Simulation summary

When CuScOTe [P4/nmm, tetragonal] is calculated with r²SCAN, the Pugh's ratio B/G is 2.52, the longitudinal speed of sound is 4.68 km/s, the transverse acoustic velocity is 2.38 km/s, the Debye velocity is 2.67 km/s, the Debye temperature TD is 310 K and the κph,min is 0.80 W/(m·K).